Calculated properties

compound; symmetry; case; functional; result
Sn2S3Se; C2/m; 2D slab, 1-layer-thick film; HSE06+D3; "⟨dNN⟩ 2.579 Å; height difference Δz between the highest and lowest atoms 3.322 Å; unit-cell parameter a 3.691 Å; b 12.76 Å"
In6TeS2Se3; Cm; 2D slab, 1-layer-thick film; r2SCAN+D3(BJ); "⟨dNN⟩ 2.602 Å; height difference Δz between the highest and lowest atoms 5.659 Å; unit-cell parameter a 4.024 Å; b 20.78 Å"
In2SeS; Pmn21; (100) surface, 10.1 Å film; HSE06; "⟨dNN⟩ 2.518 Å; distance between the top and bottom atomic planes of the slab 8.699 Å; shortest interatomic distance 2.361 Å"
Ca2Cu2Sn(0 1 0) slab; C2/c; 11.2-Å-thick slab; r2SCAN; "⟨dNN⟩ 2.695 Å; distance between the top and bottom atomic planes of the slab 9.579 Å; shortest interatomic distance 2.392 Å"
Pd8ZnIn2; -; thin film exposing the (110) face, ~12 Å thick, indexed on the ordered crystal's axes, outermost In replaced by Cd; PBEsol; "⟨dNN⟩ 2.658 Å; height difference Δz between the highest and lowest atoms 10.88 Å; minimum distance d_min from a substitution site to any atom in the rest of the slab 2.728 Å"
YZnNiGe2; I-4m2; (100) surface, 8.0 Å film; r2SCAN; "⟨dNN⟩ 2.498 Å; distance between the top and bottom atomic planes of the slab 6.971 Å; shortest interatomic distance 2.352 Å"
InGaNAs(1 1 0) slab; Pmc21; 13.2-Å-thick slab; r2SCAN; "⟨dNN⟩ 2.109 Å; distance between the top and bottom atomic planes of the slab 12.04 Å; shortest interatomic distance 1.822 Å"
LaRu(11-20) slab; P63/mmc; 7.3-Å-thick slab; r2SCAN; "⟨dNN⟩ 2.655 Å; distance between the top and bottom atomic planes of the slab 4.793 Å; shortest interatomic distance 2.422 Å"